When MgPbGe2N4 in Cm (at 5 GPa) is calculated with DFT-PBE, the calculated Eg^dir is 1.363 eV.
When rock salt BN is calculated with hybrid DFT (HSE06), the calculated VBM–CBM gap is 2.3 eV. In experiments on BN (hexagonal, P63/mmc), the band gap is 6.0 eV (direct).
We ran PET-OMat-S (machine-learned potential) on NiCuAl2 in P4/mmm (+3% uniaxial strain along [001]) and found that its ΔE vs. the undeformed cell is 1.852 meV per atom and its tension-positive uniaxial stress is 1.501 GPa.
We ran MACE-MPA-0 (machine-learned potential) on NiRh2 in I4/mmm and found that its K0 is 242 GPa.
When Cs2AgBiBr6 in P4/mmm (P4/mmm order with 33% unlike pairs) is calculated with PW91 (remark: doubtful: it includes the strain energy of another functional's geometry), the total energy with respect to the Fm-3m-ordered phase is 48.80 meV per atom.
When CdZnGe4O10 in Amm2 (-0.8% biaxial strain in the (001) plane) is calculated with PET-OMAD-S+D3(BJ) (machine-learned potential) (remark: doubtful: it relaxed to a cell whose proportions differ from the given one's by over 8%), the ΔE vs. the undeformed cell is 0.876 meV per atom and the average of the two in-plane principal stresses (tension taken as positive) is -1.583 GPa.
We ran mBJ on GaBAs2 in R3m and found that its calculated VBM–CBM gap is 0.8 eV.
When HAlSe2 in Pnma is calculated with PBEsol+D3(BJ) (remark: doubtful: it includes the strain energy of another functional's geometry), the formation energy is -0.5 eV per atom.
We ran DFT (LDA) on Sn2AlTaO6 in P4/mmm (remark: without LO-TO splitting) and found that its highest Γ-point phonon frequency is 772 cm^-1.
When RuRh4Al5 in P4/m is calculated with DFT-PBEsol, the DOS near EF (about ±0.2 eV) is 0.158 states/eV per atom.
We ran DFT-PBEsol on C49-TiSi2 (+1.5% biaxial strain in the (001) plane, other dimensions held) (remark: doubtful: the average over energy may be far from the value at the Fermi level itself, and can even change the other way) and found that its DOS near EF (about ±0.2 eV) is 0.274 states/eV per atom.
When GeSi3O8 in P3 (+0.8% uniaxial strain along [0001]) is calculated with DFT-PBEsol, the length of lattice vector a is 5.051 Å, the unit cell dimension c is 8.826 Å, the volumetric mass density is 2.426 g/cm3, the mean nearest-neighbour distance is 1.629 Å, the shortest bond length from O to its first coordination sphere is 1.614 Å and the longest O bond length in the first coordination shell is 1.741 Å.